Computed values

Compound & Space group & Case & Method & Remark & Result \\
\hline
Co5AlCu & I4mm & - & DFT (r2SCAN) & doubtful: it includes the strain energy of another functional's geometry & E_f -0.03 eV atom⁻¹ \\
CoV₂Ti & #71 & - & r²SCAN+rVV10 & - & density of electronic states g(E) within roughly 0.2 eV on either side of the Fermi level 0.806 states/eV per atom; average electron speed at the Fermi level 3.025 10⁵ m/s \\
AlAg₂ & #59 & under biaxial strain of -1% in the (001) plane & DFT (r2SCAN) & - & maximum distance from Al to its first-shell neighbors 2.938 Å; lattice strain perpendicular to the (001) planes 0.998 % \\
C₂H₇N₃O₂ & #2 & - & DFT (LDA) & - & conduction-band effective mass 3.08 m₀ \\
Bi₂Fe & #140 & two-up, two-down spin sequence & rev-vdW-DF2 & - & magnetic moment 0.00 μ_B/atom \\
AgCs₂Cl & #63 & - & SevenNet-0 (machine-learned potential) & - & arithmetic mean of the Voigt and Reuss shear moduli 8.73 GPa; VRH-averaged elastic modulus E 22.00 GPa; Poisson's ratio (Hill) 0.260; polycrystalline longitudinal elastic wave velocity vl 2.732 km s⁻¹; transverse sound velocity vt of the polycrystalline aggregate 1.556 km s⁻¹; Debye characteristic temperature from elastic data 142.6 K \\
TlY₃ & #221 & under biaxial strain of +1.5% in the (111) plane & DFT (r2SCAN) & - & density of electronic states g(E) within roughly 0.2 eV on either side of the Fermi level 1.530 states/eV per atom; average electron speed at the Fermi level 2.207 10⁵ m/s; strain-induced change in total energy 3.923 meV/atom; average in-plane stress (σxx + σyy)/2 (tensile > 0) 1.339 GPa \\
C₉Fe₃O₉Te₂ & #2 & at 1.5 gigapascals & r²SCAN+rVV10 & doubtful & conduction-band effective mass 3.81 m₀ \\
PbTa₃C & #63 & - & DFT (r2SCAN) & - & atomic volume 17.0 Å³/atom \\
Pd₆FeHf & #123 & under biaxial strain of -2.4% in the (001) plane & vdW-DF-cx & - & magnetic moment 0.53 μ_B/atom \\
ZrPbO₃ & #167 & - & DFT (PBEsol) & - & conduction-band effective mass 0.41 m₀ \\
Au₄Ca₄Si₃Ge & #146 & - & HSE12s & - & theoretical band gap Eg 0.00 eV \\
ZrNbSi₂Bi₂ & #99 & - & DFT (r2SCAN) & - & minimum optical phonon frequency ω_min at the Γ point (imaginary modes negative) 84.73 cm-1 \\
MnSr₃N₃ & #63 & - & hybrid DFT (HSE06) & - & theoretical band gap Eg 1.38 eV \\
MgCdSe2 & Amm2 & +1% biaxial strain in the (100) plane & SOGGA & - & theoretical min. direct gap 1.425 eV \\
Pb₃BaS₄ & #123 & - & DFT (LDA) & doubtful: it includes the strain energy of another functional's geometry & E_f -0.99 eV atom⁻¹ \\